Computed values

- Mg2Ni3B (R-3m), neutral antisite boron on the nickel sublattice, 24-site supercell: HSE06 D(E) averaged from about 0.4 eV below to about 0.4 eV above EF 0.266 states/eV per atom
- AgPd11Cu4B2 (P4/mmm), middle pair: r2SCAN+rVV10 D(E) averaged from about 0.4 eV below to about 0.4 eV above EF 0.444 states/eV per atom
- Pt2Cu (P3m1): SOGGA11 D(E) averaged from about 0.4 eV below to about 0.4 eV above EF 0.854 states/eV per atom
- Sr5Ag2Zn (Fmmm), potassium incorporated on the strontium sublattice (9-fold site), site fraction 1/20: HSE12s D(E) averaged from about 0.4 eV below to about 0.4 eV above EF 0.666 states/eV per atom
- MnHgSe2 (P63/mmc), neutral Hg vacancy, 32-atom cell: r2SCAN D(E) averaged from about 0.4 eV below to about 0.4 eV above EF 0.217 states/eV per atom, spin polarization near EF 68.75 %, cell spin magnetic moment 24 μ_B, largest local magnetic moment (spin contribution) 3.381 μ_B
- B2 PdAl (Pm-3m), lithium incorporated on the aluminum sublattice, site fraction 1/16: r2SCAN+rVV10 D(E) averaged from about 0.4 eV below to about 0.4 eV above EF 0.307 states/eV per atom
- CuNiIrS4 (Imma), neutral copper vacancy, 28-site supercell: AM05 D(E) averaged from about 0.4 eV below to about 0.4 eV above EF 0.522 states/eV per atom
- Cu4GaGe (C2/m), neutral Ga-on-Cu antisite (next to 7 Cu, 4 Ga and 1 Ge), 24-atom cell: r2SCAN D(E) averaged from about 0.4 eV below to about 0.4 eV above EF 0.214 states/eV per atom
- HfSi (Fm-3m): HSE06 D(E) averaged from about 0.4 eV below to about 0.4 eV above EF 0.180 states/eV per atom
- Ni2AlO4 (I41/amd), zinc incorporated on the aluminum sublattice, site fraction 1/4: mBEEF D(E) averaged from about 0.4 eV below to about 0.4 eV above EF 0.361 states/eV per atom, spin polarization near EF 99.54 %, cell spin magnetic moment 11 μ_B, largest local magnetic moment (spin contribution) 1.321 μ_B
- CaYPd6 (P4/mmm): r2SCAN D(E) averaged from about 0.4 eV below to about 0.4 eV above EF 0.657 states/eV per atom
- Sc4AsSbBi2 (P2/m): BEEF-vdW D(E) averaged from about 0.4 eV below to about 0.4 eV above EF 0.249 states/eV per atom
- Hg2CuTi-type Mn2CoGe: r2SCAN D(E) averaged from about 0.4 eV below to about 0.4 eV above EF 0.568 states/eV per atom, spin polarization near EF -35.02 %, largest local magnetic moment (spin contribution) 3.853 μ_B
- Hf10VSnSb4 (C2), zirconium incorporated on the hafnium sublattice (6-fold site), site fraction 1/20: HSE06 D(E) averaged from about 0.4 eV below to about 0.4 eV above EF 0.581 states/eV per atom
- Ta2Sn3Se10 (P-1), neutral Se-on-Sn antisite (site 2 of 2), 30-atom cell: rVV10 D(E) averaged from about 0.4 eV below to about 0.4 eV above EF 0.306 states/eV per atom
- In3Sn5 (Pmmm), neutral tin self-interstitial, 32-site supercell: HSE12 D(E) averaged from about 0.4 eV below to about 0.4 eV above EF 0.433 states/eV per atom
- Ti6Ni7 (R-3m): HSE12s D(E) averaged from about 0.4 eV below to about 0.4 eV above EF 0.706 states/eV per atom
- Au2Bi3 (P63/mmc), neutral bismuth vacancy (6-fold site), 30-site supercell: r2SCAN D(E) averaged from about 0.4 eV below to about 0.4 eV above EF 0.425 states/eV per atom
- Ti2RhN (R-3m): r2SCAN+SOC D(E) averaged from about 0.4 eV below to about 0.4 eV above EF 0.663 states/eV per atom
- Sc2Fe3Ir (R-3m): EV93 D(E) averaged from about 0.4 eV below to about 0.4 eV above EF 0.740 states/eV per atom, spin polarization near EF -7.23 %, largest local magnetic moment (spin contribution) 2.170 μ_B
- FeNiZn2 (P4/mmm), gold incorporated on the nickel sublattice, site fraction 1/8: r2SCAN D(E) averaged from about 0.4 eV below to about 0.4 eV above EF 0.482 states/eV per atom, spin polarization near EF -37.02 %, cell spin magnetic moment 19.99 μ_B, largest local magnetic moment (spin contribution) 2.842 μ_B
- TaWS2Se2 (Pm), Br substituting for Se (site 1 of 4), 1 in 8: rev-vdW-DF2 D(E) averaged from about 0.4 eV below to about 0.4 eV above EF 0.358 states/eV per atom
- AlB2 (P6/mmm), oxygen incorporated on the boron sublattice, 3.12% O-doped: r2SCAN+rVV10 D(E) averaged from about 0.4 eV below to about 0.4 eV above EF 0.123 states/eV per atom
- SnMoTe4 (P-6m2), neutral interstitial hydrogen atom, 24-site supercell: HSE06 D(E) averaged from about 0.4 eV below to about 0.4 eV above EF 0.297 states/eV per atom
- MgAu5Al (P4/mmm), indium incorporated on the gold sublattice (12-fold site), site fraction 1/20: PBEsol (remark: doubtful) D(E) averaged from about 0.4 eV below to about 0.4 eV above EF 0.268 states/eV per atom
- Sc5Pt4Zn (P4/mmm), gold incorporated on the platinum sublattice (next to 5 Pt, 8 Sc and 1 Zn), site fraction 1/16: r2SCAN D(E) averaged from about 0.4 eV below to about 0.4 eV above EF 0.577 states/eV per atom
- HfFeIr2Co2Ga2 (P-4m2), neutral hafnium vacancy, 32-site supercell: r2SCAN D(E) averaged from about 0.4 eV below to about 0.4 eV above EF 0.327 states/eV per atom, spin polarization near EF -14.52 %, cell spin magnetic moment 20.45 μ_B, largest local magnetic moment (spin contribution) 2.958 μ_B
- SrCo2Al9 (P6/mmm), nickel incorporated on the cobalt sublattice, site fraction 1/4: HSE06 D(E) averaged from about 0.4 eV below to about 0.4 eV above EF 0.156 states/eV per atom
- Pd14ZnAs (Amm2): HSE06 D(E) averaged from about 0.4 eV below to about 0.4 eV above EF 0.693 states/eV per atom
- V2Ru3Ir3 (Pm): HSE12s D(E) averaged from about 0.4 eV below to about 0.4 eV above EF 0.724 states/eV per atom
- Sc8P3S4 (C2/m): AM05 D(E) averaged from about 0.4 eV below to about 0.4 eV above EF 0.419 states/eV per atom
- CrFePd3Pt3 (Amm2): PBEsol D(E) averaged from about 0.4 eV below to about 0.4 eV above EF 1.196 states/eV per atom, spin polarization near EF 14.63 %, largest local magnetic moment (spin contribution) 3.253 μ_B, excess enthalpy over a mechanical mixture of P4/mmm CrFePt6 and P4/mmm CrFePd6 -12.85 meV per atom